Task: estimate the r2SCAN+rVV10 result for Na2AgNdI6 in R3 (remark: 4f levels left out).
Answer: calculated band gap 3.27 eV

Q: What does r2SCAN with spin–orbit coupling give for HfTaCo4 in F-43m?
A: The spin contribution to the magnetization is 0.70 T.

Task: estimate the HSE06 result for Mn2Te3O8 in C2/c.
Answer: calculated band gap 3.75 eV

Q: What does r2SCAN+U give for niobium tungsten oxide (NbWO4) in Cmmm?
A: The shear modulus μ is 73.7 GPa, the Young's modulus E is 200 GPa, the ν is 0.36, the D_calc is 7.88 g/cm3, the modulus of hydrostatic compression is 227 GPa and the universal anisotropy is 6.4.

Task: estimate the r2SCAN+U shifted to the HSE06 gap result for lead iron plutonium oxide (PbFePuO6) in P-31c.
Answer: zero-frequency electronic refractive index 2.50, high-frequency relative permittivity 6.23, RI at 589 nm 3.04, double refraction at long wavelengths 0.137, Δn at 589 nm 0.190 and optical absorption edge at 1 μm⁻¹ (direct transitions only) 2.12 eV

Q: What does HSE06 give for strontium calcium sulfide (SrCa2S3) in P-3m1?
A: The calculated minimum direct energy gap is 4.16 eV and the calculated SOC-corrected band gap is 3.36 eV.

Task: estimate the r2SCAN result for Ba3CaTiWO9 in P6_3mc.
Answer: closest Ti–O contact distance 1.82 angstrom, closest W–O contact distance 1.87 angstrom, closest Ca–O contact distance 2.24 angstrom and closest Ba–O contact distance 2.87 angstrom

Task: estimate the r2SCAN result for Sc4SiCSb in Cmcm (remark: metallic, and in good metals electrons carry most of the heat).
Answer: Pugh's ratio B/G 1.63, longitudinal wave speed cL 6.39 km s⁻¹, transverse wave speed cT 3.71 km s⁻¹, average sound velocity 4.11 km s⁻¹, ΘD 452 K and theoretical minimum κL 1.0 W/m-K

Q: What does r2SCAN give for Pd8Ge2Se in C2/m?
A: The ρ × λ (worst axis) is 25.8 ×10⁻¹⁶ Ω m².

Task: estimate the r2SCAN result for sodium manganese phosphide (NaMnP) in P4/nmm.
Answer: hole effective mass mh* in the (001) plane 0.55 m₀ and hole mass parallel to the c-axis 19 m₀

Q: What does r2SCAN give for intermetallic YV2Ru2 in I4/mmm?
A: The reflectivity at 450 nm is 53 %, the reflectivity at 550 nm is 49 %, the reflectivity at 633 nm is 49 % and the reflectivity at 650 nm is 49 %.

Task: estimate the r2SCAN result for tin tantalum niobium oxide (SnTaNbO6) in Cm.
Answer: calculated band gap 2.40 eV

Q: What does r2SCAN+rVV10 give for C15H14O4 in P-1?
A: The me* (9° from [1−10]) is 4.9 m₀, the me* (2° from [110]) is 15 m₀ and the electron effective mass at 2° from the normal to the ab plane is 49 m₀.

Task: estimate the HSE06 result for tin dichloride difluoride in P-1.
Answer: calculated minimum direct energy gap 4.03 eV, calculated SOC-corrected band gap 4.01 eV and calculated lowest direct energy gap with spin–orbit effects 4.03 eV

Task: estimate the r2SCAN result for intermetallic Ti2Au3Zn3 in R3m.
Answer: occupation n_3d per Ti atom 3.2, normalized first moment of the occupied Ti 3d projected density of states about EF -2.04 eV, occupation n_5d per Au atom 9.6, normalized first moment of the occupied Au 5d projected density of states about EF -5.39 eV, occupation n_3d per Zn atom 10 and normalized first moment of the occupied Zn 3d projected density of states about EF -7.74 eV

Q: What does r2SCAN give for intermetallic Sc4Rh2PdGa in R-3m?
A: The absorptive part of the interband relative permittivity at 0.5 eV is 81, the absorptive part of the interband relative permittivity at 0.75 eV is 47, the absorptive part of the interband relative permittivity at 1 eV is 22, the absorptive part of the interband relative permittivity at 1.25 eV is 13, the absorptive part of the interband relative permittivity at 1.5 eV is 8.1 and the absorptive part of the interband relative permittivity at 2 eV is 6.5.

Task: estimate the r2SCAN+rVV10 result for CuInSb2Se5 in Cmc2_1.
Answer: Vzz(Cu) -1.89 ×10²¹ V/m², EFG asymmetry parameter η at the Cu site 0.06, absolute value of eQV_zz/h at the copper nucleus 10.1 MHz, highest ν_NQR(Cu) 5.03 MHz, Vzz(In) 9.88 ×10²¹ V/m² and EFG asymmetry parameter η at the In site 0.39

Q: What does r2SCAN give for CaYGa3 in Cmcm?
A: The interband ε2 averaged over 800–2500 nm is 23.

Q: What does r2SCAN+rVV10 give for C30H41KO6Si in R3m?
A: The average net Bader charge per K atom is 0.88 e, the average net Bader charge per H atom is 0.00 e, the average net Bader charge per Si atom is 2.86 e, the average net Bader charge per C atom is 0.11 e and the average net Bader charge per O atom is -1.14 e.

Task: estimate the r2SCAN result for Na8CeO6 in R-3.
Answer: hole effective mass mh* in the (001) plane 9.2 m₀ and hole mass parallel to the c-axis 9.5 m₀

Task: estimate the r2SCAN result for intermetallic Sc4RhPt2Zn in R-3m (remark: metallic, and in good metals electrons carry most of the heat).
Answer: Pugh's ratio B/G 2.51, longitudinal wave speed cL 4.79 km s⁻¹, transverse wave speed cT 2.44 km s⁻¹, average sound velocity 2.74 km s⁻¹, ΘD 314 K and theoretical minimum κL 0.80 W/m-K

Task: estimate the r2SCAN result for intermetallic TaW in Cmmm.
Answer: elastic modulus c44 95.1 GPa, elastic modulus c55 82.7 GPa and elastic modulus c66 54.0 GPa

Task: estimate the r2SCAN result for AgMgAsO4 in I-4.
Answer: Vzz(As) -0.50 ×10²¹ V/m², EFG asymmetry parameter η at the As site 0.00, absolute value of eQV_zz/h at the arsenic nucleus 3.77 MHz, highest ν_NQR(As) 1.88 MHz, Vzz(O) 11.9 ×10²¹ V/m² and EFG asymmetry parameter η at the O site 0.36

Task: estimate the r2SCAN result for MgGa6 in P4/nbm.
Answer: abs. cross section per particle volume (small sphere in water, 400–700 nm) 5.4 μm²/μm³ and abs. cross section per particle volume (small sphere in water, 700–1350 nm) 2.1 μm²/μm³